RPBE//rev-vdW-DF2 gives the reaction Ru(EtCp)* + H* → Ru* + EtCpH* on Ru(0001) (EtCpH: 1-ethylcyclopentadiene) (remark: this method puts whole depositions too far uphill) a reaction energy E$_{rxn}$, non-interacting separate adsorbates of 1.38 eV.
rev-vdW-DF2 predicts that Mo(NH)Cl$_{2}$* decomposition to MoNCl$_{2}$* + H* over Mo/N-terminated β-Mo$_{2}$N(001) (remark: this method puts whole depositions too far uphill) has a reaction energy E$_{rxn}$, non-interacting separate adsorbates of -0.12 eV.
r²SCAN+rVV10//rev-vdW-DF2 predicts that the reaction CH2CHCCH* + O* → CHCHCCH* + OH* on Ir(211) (remark: not checked against measurements) has a reaction energy E$_{rxn}$, non-interacting separate adsorbates of 0.00 eV.
RPBE//rev-vdW-DF2 gives NH* → H* + N* on Al-terminated θ-CuAl$_{2}$(001) (remark: not checked against measurements) a reaction energy E$_{rxn}$, non-interacting separate adsorbates of 0.58 eV.
r²SCAN+rVV10 gives the reaction N-H* + MoO2(acac)2 → N-MoO2(acac)* + Hacac (MoO2(acac)2 = bis(acetylacetonato)dioxomolybdenum) at a full inhibitor layer of acetic acid (bound by AcOH + NH2* → C2H3O2* + NH3; 4.3 per nm²) on amorphous Si3N4 with 4.3 NH2 and 4.3 NH per nm² (1.16 nm² cell) (remark: not checked against measurements; its edge-sharing tetrahedra may be unusually reactive; one patch of a glass that a learned potential made; the slab has a lower form) an E(adsorbed products) − E(separated reactants) of 0.00 eV and a ΔE, separated reactants → separated products of 0.00 eV.
rev-vdW-DF2 predicts that breakdown of Al(CH$_{2}$CHCH$_{2}$)(C$_{2}$H$_{5}$) already adsorbed on Al/Rh-terminated RhAl(110) into Al(C$_{2}$H$_{5}$)* and CH$_{2}$CHCH$_{2}$* (remark: this method puts whole depositions too far uphill; a bond is so stretched that an adsorbate may be little more than its pieces) has a reaction energy E$_{rxn}$, non-interacting separate adsorbates of -0.35 eV.
r²SCAN+rVV10 gives the reaction Hf(NMe2)4 → Hf(NMe2)3* + NMe2* (Hf(NMe2)4 = tetrakis(dimethylamido)hafnium) on clean Mo(110) (1.12 nm² of surface per supercell) (remark: not checked against measurements) an E(adsorbed products) − E(separated reactants) of -3.84 eV.
rev-vdW-DF2//r²SCAN+rVV10 gives the reaction MoOCl4 → MoOCl3* + Cl* on F-terminated amorphous Al$_{2}$O$_{3}$ (7.2 F nm⁻²) (1.11 nm² of surface per supercell) (remark: not checked against measurements; one patch of a glass that a learned potential made; the slab has a lower form) an E(adsorbed products) − E(separated reactants) of -0.86 eV.
r²SCAN+rVV10 predicts that the reaction PH* → P* + H* (decomposition of an adsorbed fragment; the group's H moves to a surface Si atom that is bonded to its site) bridging neighbouring atoms of two dimers in one row (Si and Si) on otherwise adsorbate-free Si(001)-(2×1) (slab model with a 2.36 nm² lateral cell) (remark: not checked against measurements; a state with two lone dangling bonds may have a lower, spin-polarized form; other bonds change too; the path was followed in a higher electronic state; the surface rearranged as it relaxed) has an energy change of the reaction of -1.09 eV.
rev-vdW-DF2 gives AlH$_{2}$(CH$_{3}$O)* → AlH(CH$_{3}$O)* + H* on the Al-terminated Al$_{3}$Ta(110) surface (remark: this method puts whole depositions too far uphill) a reaction energy E$_{rxn}$, non-interacting separate adsorbates of 0.66 eV.
RPBE//rev-vdW-DF2 predicts that breakdown of Al(CH$_{2}$CHCH$_{2}$)Cl already adsorbed on Al/Co-terminated CoAl(110) into AlCl* and CH$_{2}$CHCH$_{2}$* (remark: this method puts whole depositions too far uphill) has a reaction energy E$_{rxn}$, non-interacting separate adsorbates of -0.30 eV.
r²SCAN+rVV10//rev-vdW-DF2 predicts that the reaction CH3C* → CH2C* + H* on Si-terminated HfSi(210) (axes b < c < a) (remark: not checked against measurements) has a reaction energy E$_{rxn}$, non-interacting separate adsorbates of 0.26 eV.
rev-vdW-DF2//r²SCAN+rVV10 gives the reaction SiHCl3 → SiHCl2* + Cl* (opening one of the surface's Si-Ge bonds) on Si0.5Ge0.5(100)-(2×1), with one Cl on each dimer atom (1.22 nm² cell) (remark: not checked against measurements; one random arrangement of the alloy) an E(adsorbed products) − E(separated reactants) of 1.20 eV.
optB88-vdW//rev-vdW-DF2 gives cyclo[CCCH$_{2}$CCHCHCHCH]* + * → cyclo[CCCH$_{2}$CCCHCHCH]* + H* on IrAl(110) (Al/Ir-terminated) (remark: not checked against measurements) a reaction energy E$_{rxn}$, non-interacting separate adsorbates of -0.44 eV.
optB88-vdW//rev-vdW-DF2 gives SiCl$_{2}$I$_{2}$* → SiCl$_{2}$I* + I* on the Si-terminated Mo$_{3}$Si(110) surface (remark: not checked against measurements) a reaction energy E$_{rxn}$, non-interacting separate adsorbates of -0.42 eV.
ωB97M-V//r²SCAN+rVV10 predicts that the reaction O-H* + MoO2Cl2 → O-MoOCl2(OH)* on amorphous HfO$_{2}$ surface bearing 6.7 OH groups per nm² (1.19 nm² of surface per supercell) (remark: not checked against measurements; one patch of a glass that a learned potential made) has an E(adsorbed products) − E(separated reactants) of -1.56 eV.